DFT results

Cu2ZnSnS3Se [P1], O substituting for S (site 2 of 3), 1 in 12; MACE-MPA-0+D3(BJ) (machine-learned potential); substitution energy -0.72 eV
Ag1 Al5 [P4/mmm], Ga substituting for Al (site 1 of 3), 1/20 substitution; HSE06; substitution energy 0.12 eV
Al1 C1 Ti3 [R3̄m], S substituting for C, 1/7 substitution; PET-OMat-S (machine-learned potential); substitution energy 0.53 eV
Ni3 Sn2 [C2/m], Al substituting for Sn (6-fold site), 1/12 substitution; AM05 (remark: doubtful: it includes the strain energy of another functional's geometry); substitution energy -0.37 eV
Ag2 In1 Mg2 [P4/mbm], Sn substituting for In, 1/6 substitution; LDA (remark: doubtful: it includes the strain energy of another functional's geometry); substitution energy 0.21 eV
NiAs-type SnCu [P63/mmc], Fe substituting for Cu, 1 in 16; PBEsol; substitution energy 0.50 eV
Ir2 Pd1 Zr1 [P4/mmm], W substituting for Zr, 1/8 substitution; PBEsol; substitution energy 1.91 eV
Al2 C1 Nb3 [P4₁32], Zn substituting for Al, 1/8 substitution; PET-OMAD-S (machine-learned potential); substitution energy 0.33 eV